First-principles data

Formula  Space group  System  Functional  Remark  Result
tetragonal Bi1 Cs2 P1 Sr2  P4mm  +3% biaxial strain in the (100) plane, other dimensions held  DFT-r2SCAN  -  energy relative to the unstrained cell 9.648 meV/atom; mean in-plane stress, positive in tension 1.066 GPa
tetragonal Al1 Li2 Se4 Tl1  I-4  -  DFT-r2SCAN  -  lowest optical phonon at the zone centre (negative if imaginary) 60.16 cm⁻¹; mean electronic relative permittivity 5.860; long-wavelength refractive index (mean over directions) 2.421
IrSnTe4  C2/m  +4.5% uniaxial strain along [001], other dimensions held  DFT-r2SCAN  without LO-TO splitting  highest zone-center phonon frequency 158 cm-1
triclinic Ag1 O3 S1 V1 Zn1  P1  -  DFT-r2SCAN  -  volume 16.9 Å³/atom
CsCu3S2  P-3m1  -  DFT-r2SCAN  doubtful: two programs disagree under PBEsol  formation energy -0.64 eV/atom
rhombohedral In1 La1 Ni2  R-3m  -  HSE12s+SOC  -  volume 19.9 Å³/atom
Ta3WNi2  Fmm2  -  MACE-MPA-0 (machine-learned potential)  -  shear modulus (Hill average) 70.23 GPa; Young's modulus (Hill average) 193.0 GPa; highest zone-centre vibration of the computed cell 243.2 cm⁻¹; energy of mixing from W2Ni and Ta2Ni in the I4/mcm structure -24.06 meV/atom; Poisson's ratio (Hill average) 0.374; longitudinal speed of sound in a polycrystal 4.772 km/s
tetragonal Cu1 O1 Sc2 Zr1  P4/mmm  -  DFT-PBEsol  -  formation energy -1.27 eV/atom
Hg3ZnSTe3  R3m  -  DFT-r2SCAN  -  volume 31.1 Å³/atom
MgScTiCSn  Pmmm  +0.75% uniaxial strain along [010]  r²SCAN+rVV10  -  volume 16.8 Å³/atom
cubic Ir1 Sn8 Zn3  Pm-3m  -  r²SCAN+SOC  -  formation energy 0.07 eV/atom
rhombohedral N2 Sn1 Zn1  R-3m  -  DFT-HSE06  -  volume 11.2 Å³/atom
orthorhombic ordered Cs₀.₅Rb₀.₂₅K₀.₂₅I  Cmmm  -  DFT (LDA)  -  shear modulus (Hill average) 7.34 GPa; Young's modulus (Hill average) 19.46 GPa; highest zone-centre vibration of the computed cell 111.1 cm⁻¹; Poisson's ratio (Hill average) 0.326; longitudinal speed of sound in a polycrystal 2.656 km/s; transverse speed of sound in a polycrystal 1.349 km/s
monoclinic Cd1 N6  C2  -  DFT-PBEsol  doubtful  hole mass (harmonic mean over directions) 2.799 m_e
spinel CdIn₂O₄  -  +1% biaxial strain in the (110) plane  DFT-r2SCAN  -  energy relative to the unstrained cell 1.935 meV/atom; mean in-plane stress, positive in tension 2.231 GPa
orthorhombic ordered Cd₀.₆Hg₀.₄S₀.₈Te₀.₂  Imm2  -  DFT (LDA)  doubtful: it includes the strain energy of another functional's geometry  formation energy -0.42 eV/atom
monoclinic ordered Sc₀.₂₅In₀.₂₅Al₀.₅N  P2/m  -  MS2  -  hole mass (harmonic mean over directions) 0.569 m_e
monoclinic Be1 Cd1 Te3 Zn1  Cc  -  DFT-HSE06  -  lowest optical phonon at the zone centre (negative if imaginary) 43.20 cm⁻¹
monoclinic Be3 Se3 Te1 Zn1  Pm  -  DFT-HSE06  -  theoretical smallest direct gap 2.839 eV
beta-ZrSi  Cmcm  -  HSEsol  -  density of states within about 0.2 eV of the Fermi level 0.232 states/eV per atom; mean Fermi velocity 5.762 10⁵ m/s
orthorhombic In1 Te2 Y1  Amm2  -  DFT-r2SCAN  -  bulk modulus 50 GPa
hexagonal As1 Ba3 Na3 Sb2  P-62m  -  DFT (LDA)  without LO-TO splitting  highest zone-center phonon frequency 183 cm-1
tetragonal La2 Mn1 N1 Zn1  P4/mmm  -  DFT-HSE06  -  transverse speed of sound in a polycrystal 2.812 km/s; elastic Debye temperature 332.4 K
AuAlSe2  I-42d  -  DFT-HSE06  -  formation energy -0.60 eV/atom